Within derived from the RPA on the volume (on r2SCAN's orbitals), monoclinic Ti3Sr2O8 (C2/m, No. 12) is found to have a RPA mass density of 4.292 g/cm^3.

beta-Zn2V2O7 (C2/m) was studied in derived from the RPA on the volume (on r2SCAN's orbitals), where its RPA mass density equals 4.23 g/cm^3.